Task: estimate the HSE06-D3(BJ)//r²SCAN+rVV10 result for the reaction N-H* + SiH3Me → N-SiH2Me* + H2 (first ligand exchange) on β-Si3N4(0001) (NH2: 6.0/nm², NH: 6.0/nm²) (1.50 nm² supercell).
Answer: vacuum-aligned lowest empty level of the slab after reaction and purge of any gaseous product -0.78 eV